Simulation summary

Compound  Space group  Case  Method  Remark  Result  experiment
CdS  -  (110)-oriented slab, about 15 Å thick, with Te for the outermost S  PBE  -  E_vac − E_CBM 4.3 eV  -
Li4GeO4  Cmcm  neutral O vacancy (site 2 of 2), 36-atom cell, from the pure elements  PBEsol  -  energy of formation 4.6 eV  -
LiAgNb₂N₃F₃  C2  -  PBEsol  -  ΔH_f -1.6 eV atom⁻¹  -
fcc Fe  Fm3̄m  (001)-oriented surface, 7.0 Å film  revPBE  not the ground state  work function Φ 4.5 eV  Fe (γ, Fm-3m): work function 4.68 eV (flagged relatively uncertain, photoemission)
Cd2SSe  R-3m  (11-20) surface, 6.0 Å film  optB86b-vdW  doubtful: it includes the strain energy of another functional's geometry  surface energy 0.8 J/m²  -
TiSiO₄  Cmmm  -  LAK  -  m_e* 0.94 m0  -
Ti2Cl3Br3  R3  sheet, 2 layers  r2SCAN+rVV10  -  maximum site-projected spin moment 0.892 μ_B  -
Be2CdZnSe4  Cm  -  PBE+D3(BJ)  -  m_e* 0.17 m0  -